Calculated properties

- Ag3TaS2Te2 (C2): HSE06 hybrid DFT volume 28 Å³/atom
- SiSn (P63mc), +1% biaxial strain in the (0001) plane: GGA-PBEsol volume 27 Å³/atom
- PbCd4SeTe4 (I4/mmm): GGA-PBEsol single-crystal elastic constant C33 99.78 GPa, single-crystal elastic constant C44 17.83 GPa, ν_VRH 0.314, polycrystalline longitudinal elastic wave velocity vl 3.352 km/s, transverse acoustic velocity vT in polycrystalline form 1.747 km/s, Debye temperature from elastic constants 193.5 K
- InGaS2 (P21/m): HSE06 hybrid DFT volume 29 Å³/atom
- CaPdGa2Ge (I4mm): r2SCAN meta-GGA lowest optical-branch frequency at the BZ center (negative for an imaginary mode) 100.2 cm-1
- Ti2Ta2Mo (P-1): GGA-PBEsol volume 17 Å³/atom
- kesterite-type Cu2ZnSnS4, under uniaxial strain of +2% in the [001] direction: SevenNet-l3i5 (machine-learned potential) lowest optical-branch frequency at the BZ center (negative for an imaginary mode) 70.15 cm-1
- ilmenite-type CaSnO3, under uniaxial strain of -3% in the [11-20] direction: CAM-B3LYP computed lowest direct bandgap 8.264 eV, ΔE vs. the undeformed cell 6.807 meV atom⁻¹, uniaxial tensile stress (negative in compression) -5.254 GPa